Q: What does PBEsol on r2SCAN+rVV10 geometries give for a defect associate of a vacant Al site and O replacing N at the 180° (10-10) domain boundary in wurtzite-type AlN (the zigzag inversion boundary IDB*, charge -2, defect at (0.333, 0.667, 0) and (0.333, 0.667, -0.5) of the non-polar parent's cell, one defect per 93 Å² of wall) (remark: not checked against measurements; the defect partly reverses its neighbours; uncorrected for its images' field, which can attract the wall)?
A: The domain-wall binding energy of the defect (positive = bound) is 0.132 eV and the magnitude of ΔE between the domains on either side of the wall is 0.831 eV.